[r2SCAN] CaRu6P4 (P-6m2), 99Ru Mössbauer spectrum: mean isomer shift against Ru metal = -0.45 mm/s